amorphous InGaZnO$_4$, O atom (bonded to 2 Ga and 1 Zn; 3.35 Å from the defect) at an O vacancy holding one H (charge -1; as H on metal; the missing O was bonded to 1 In, 1 Ga and 2 Zn; nearest metals Ga at 2.0 Å, In at 2.1 Å, Zn at 2.3 Å, Zn at 2.4 Å and In at 3.6 Å) / LAK on r2SCAN geometries (remark: such values missed their lab check; a learned potential made the glass; it may ionize in a larger cell; metals trap two of the electrons, and in HSE06 such forms are almost never as stable as charge +1) / ¹⁷O quadrupole coupling constant (C_Q) 4.31 MHz
a-In-Ga-O (cation ratio In:Ga = 1:1), O atom (bonded to 4 In at 2.16 to 2.32 Å), quenched sample no. 4, free of defects / r2SCAN with semicore states (remark: such values missed their lab check; a learned potential made the glass) / ¹⁷O quadrupole coupling constant (C_Q) -1.96 MHz